r²SCAN run on Hf2N in P4_2/mnm, no. 136 finished: total magnetic moment per atom = 0.0 μ_B/atom
r²SCAN+U+rVV10 run on MnCrB2O5 in P-1, no. 2 finished: total magnetic moment per atom = 0.0 μ_B/atom
r²SCAN run on Ca3ReC3 in P6_3/m, no. 176 finished: D_calc = 4.26 g/cm3, atomisation energy per atom = 5.24 eV atom⁻¹, density of states at the Fermi level = 0.26 per eV per atom
r²SCAN+rVV10 run on CaCdS2 in R-3m finished: formation energy = -1.6 eV atom⁻¹
r²SCAN run on fcc ScH3 finished: formation energy = -0.5 eV atom⁻¹
HSE06 run on CsTaCl6 in R-3, no. 148 finished: calculated Eg^dir = 4.06 eV
r²SCAN run on Li3Cu3V2O8 in Pm finished: electronic part of the relative permittivity at the r²SCAN level = 6.18
r²SCAN run on Fe2SbO6 in C2/m, no. 12 finished: maximum local magnetic moment = 3.50 μ_B, net magnetization = 0.00 T, absolute value of the spin polarization at EF = 0.0 %, ferromagnetic stabilization energy relative to the lowest competing magnetic order = -55 meV per magnetic atom